First-principles data

Compound & Case & Functional & Remark & Electron affinity [eV] \\
\hline
InGaSe$_2$ & 2D sheet, ε$_{xx}$ = +2%, other strain components zero, x ∥ shortest lattice vector & HSE06@PBE & doubtful & 4.20 \\
MoS$_2$ (molybdenum disulphide) & 2D sheet & PW91 & - & 4.40 \\